First-principles data

1. orthorhombic W$_{2}$C(101) on orthorhombic BaAg$_{2}$(011): r2SCAN+rVV10 work of separation 2.20 J/m², shortest distance across 2.41 Å, contact potential 1.98 eV
2. R-3m MoB2(10-14) on R-3m KPrTe2(0001): r2SCAN+rVV10 (remark: this method failed a lab check: work of separation) work of separation 0.48 J/m²